Simulation summary

## Co diffusion in bulk Ir
r2SCAN meta-GGA results
remark: this method missed its lab check
Co_Ir–V_Ir pair migration barrier: 2.41 eV